[PBEsol] AgCuScY (No. 216), (110) slab, t_film = 4.8 Å: density of states within about 0.2 eV of the Fermi level = 1.071 states/eV per atom
[r2SCAN] MgPPd3, thin film exposing the (010) face, ~8 Å thick, indexed on the ordered crystal's axes, outermost Mg replaced by Li: density of states within about 0.2 eV of the Fermi level = 0.541 states/eV per atom